First-principles data

According to r²SCAN, the cubic TiRuFeAl (110) surface [F-43m] (8.4 Å thick layer) (remark: doubtful) has a work function of 4.60 eV. According to MS1, TiSi4C5 [Imm2] has a calculated widest gap near the Fermi level of 1.619 eV and a calculated gap between filled and empty levels of 1.619 eV.